Calculated properties

Compound  Space group  Case  Theory  Result
EuSn3I8  R-3m  151Eu Mössbauer resonance  r2SCAN+rVV10  isomer shift against EuF3 (Eu) -12.9 mm/s; quadrupole coupling (Eu) -0.85 mm/s; field gradient Vzz (Eu) -0.68 ×10²¹ V/m²; field gradient's asymmetry (Eu) 0.00
Eu2FeVO6  P21/c  151Eu Mössbauer resonance  r2SCAN  isomer shift against EuF3 (Eu) -5.6 mm/s
Eu3Ni6Si2  Im-3m  151Eu Mössbauer resonance  r2SCAN  isomer shift against EuF3 (Eu) -2.7 mm/s; quadrupole coupling (Eu) 29.12 mm/s; field gradient Vzz (Eu) 23.2 ×10²¹ V/m²; field gradient's asymmetry (Eu) 0.00
EuMgCdTl  F-43m  151Eu Mössbauer resonance  r2SCAN  isomer shift against EuF3 (Eu) -9.0 mm/s; quadrupole coupling (Eu) 0.32 mm/s; field gradient Vzz (Eu) 0.25 ×10²¹ V/m²; field gradient's asymmetry (Eu) 0.00
EuPdH3  Pm-3m  151Eu Mössbauer spectrum  r2SCAN  isomer shift against EuF3 (Eu) -11.4 mm/s; quadrupole coupling (Eu) 0.00 mm/s
EuAuIn4  Cmcm  151Eu Mössbauer resonance  r2SCAN  isomer shift against EuF3 (Eu) -11.2 mm/s; quadrupole coupling (Eu) 9.65 mm/s; field gradient Vzz (Eu) 7.68 ×10²¹ V/m²; field gradient's asymmetry (Eu) 0.03
EuCO2Cl  C2/m  151Eu Mössbauer spectrum  r2SCAN  isomer shift against EuF3 (Eu) -12.2 mm/s; quadrupole coupling (Eu) -6.00 mm/s; field gradient Vzz (Eu) -4.78 ×10²¹ V/m²; field gradient's asymmetry (Eu) 0.48
EuNbO3  Imma  151Eu Mössbauer spectrum  r2SCAN  isomer shift against EuF3 (Eu) -13.2 mm/s; quadrupole coupling (Eu) -7.91 mm/s; field gradient Vzz (Eu) -6.30 ×10²¹ V/m²; field gradient's asymmetry (Eu) 0.48
Na4EuSi2Se6  C2  151Eu Mössbauer resonance  r2SCAN+rVV10  isomer shift against EuF3 (Eu) -12.1 mm/s; quadrupole coupling (Eu) -3.71 mm/s; field gradient Vzz (Eu) -2.95 ×10²¹ V/m²; field gradient's asymmetry (Eu) 0.08
Eu3TcO6  R-3  151Eu Mössbauer resonance  r2SCAN  isomer shift against EuF3 (Eu) -3.2 mm/s
Eu(NO3)3  P21/c  151Eu Mössbauer spectrum  r2SCAN+rVV10  isomer shift against EuF3 (Eu) -0.5 mm/s
double perovskite Eu2HoTaO6  -  151Eu Mössbauer resonance  r2SCAN  isomer shift against EuF3 (Eu) -12.2 mm/s; quadrupole coupling (Eu) -13.34 mm/s; field gradient Vzz (Eu) -10.6 ×10²¹ V/m²; field gradient's asymmetry (Eu) 0.14
SrEu2V2O8  R-3m  151Eu Mössbauer spectrum  r2SCAN  isomer shift against EuF3 (Eu) -11.7 mm/s; quadrupole coupling (Eu) -31.20 mm/s; field gradient Vzz (Eu) -24.8 ×10²¹ V/m²; field gradient's asymmetry (Eu) 0.00
CaEu2AsBr3  P4/mmm  151Eu Mössbauer spectrum  r2SCAN+rVV10  isomer shift against EuF3 (Eu) -11.9 mm/s; quadrupole coupling (Eu) -22.00 mm/s; field gradient Vzz (Eu) -17.5 ×10²¹ V/m²; field gradient's asymmetry (Eu) 0.08
EuSn2P2  R-3m  151Eu Mössbauer resonance  r2SCAN+rVV10  isomer shift against EuF3 (Eu) -9.7 mm/s; quadrupole coupling (Eu) 3.39 mm/s; field gradient Vzz (Eu) 2.70 ×10²¹ V/m²; field gradient's asymmetry (Eu) 0.00
LaEuTe2  R-3m  151Eu Mössbauer resonance  r2SCAN+rVV10  isomer shift against EuF3 (Eu) -11.8 mm/s; quadrupole coupling (Eu) 0.09 mm/s
EuMnBi2  I4/mmm  151Eu Mössbauer resonance  r2SCAN+rVV10  isomer shift against EuF3 (Eu) -11.1 mm/s; quadrupole coupling (Eu) 1.25 mm/s; field gradient Vzz (Eu) 0.99 ×10²¹ V/m²; field gradient's asymmetry (Eu) 0.10
EuAtBr  Pnma  151Eu Mössbauer resonance  r2SCAN+rVV10  isomer shift against EuF3 (Eu) -14.6 mm/s; quadrupole coupling (Eu) 3.89 mm/s; field gradient Vzz (Eu) 3.10 ×10²¹ V/m²; field gradient's asymmetry (Eu) 0.64
PbFCl-type EuBrF  P4/nmm  151Eu Mössbauer resonance  r2SCAN  isomer shift against EuF3 (Eu) -14.7 mm/s; quadrupole coupling (Eu) 6.47 mm/s; field gradient Vzz (Eu) 5.15 ×10²¹ V/m²; field gradient's asymmetry (Eu) 0.00
Fr2TlEuF6  Fm-3m  151Eu Mössbauer spectrum  r2SCAN  isomer shift against EuF3 (Eu) 2.0 mm/s
Eu2Cu(SO4)2(TeO3)2  P-1  151Eu Mössbauer spectrum  r2SCAN  isomer shift against EuF3 (Eu) 0.0 mm/s
Ni2In-type EuH2  -  151Eu Mössbauer resonance  r2SCAN  isomer shift against EuF3 (Eu) -9.8 mm/s; quadrupole coupling (Eu) 22.07 mm/s; field gradient Vzz (Eu) 17.6 ×10²¹ V/m²; field gradient's asymmetry (Eu) 0.00
EuAu3In3  Pmmn  151Eu Mössbauer resonance  r2SCAN  isomer shift against EuF3 (Eu) -11.0 mm/s; quadrupole coupling (Eu) -5.18 mm/s; field gradient Vzz (Eu) -4.12 ×10²¹ V/m²; field gradient's asymmetry (Eu) 0.60
BaEuCu2S2F2  P4mm  151Eu Mössbauer resonance  r2SCAN  isomer shift against EuF3 (Eu) -13.6 mm/s; quadrupole coupling (Eu) 2.52 mm/s; field gradient Vzz (Eu) 2.00 ×10²¹ V/m²; field gradient's asymmetry (Eu) 0.00